Calculated properties

crystal	space group	system	method	result
TiZr₂MoN₄	#156	-	HSEsol	electronic DOS in a window of about ±0.2 eV centered on the Fermi energy 0.243 states/eV per atom; spin polarisation of the electronic states near the Fermi level -4.66 %; highest spin moment of any atom 0.447 μ_B
Ga₅N₂P₂As	#160	in the Al₅N₂P₂As lattice	HSE06	electronic DOS in a window of about ±0.2 eV centered on the Fermi energy 0.041 states/eV per atom